DFT results

Task: estimate the DFT-r2SCAN result for InCa₃Na₃P₄ in P6₃mc, hexagonal.
Answer: pressure coefficient of the highest-frequency mode 8.5 cm-1/GPa, mode gamma of the highest-energy phonon 1.04, lowest mode Grüneisen constant from 50 cm-1 upwards 0.1 and elastic bulk modulus 41 GPa